Calculations on Ca7Pd8InTe8O48 in P1 with r2SCANh yield a formation energy of -1.4 eV per atom.
Calculations on L12 UAl3 (transition: Néel) with r2SCAN disordered spins yield a mean-field Néel temperature from disordered spins of 522 K.
With r2SCAN+rVV10, we obtain for Th3P4-type Th3Sb4 a formation energy of -1.1 eV per atom.
Calculations on Na2VO3 in C2/m with r2SCAN+rVV10 (remark: the magnetic order is undecided) yield a largest atomic moment of 0.81 μB, a magnetisation of 0.18 T and a lead of parallel spins over the best other order of 0.0 meV per magnetic atom.